formula & method & remark & intrinsic activation energy of the surface step, from the adsorbed reactant [eV] & E_a,app (from the gas-phase reactant) [eV] \\
\hline
reaction H2* → 2 H* on Al/Cu-terminated θ-CuAl2(101) & RPBE//rev-vdW-DF2 & only an estimate, as no saddle converged & 0.82 & 0.83 \\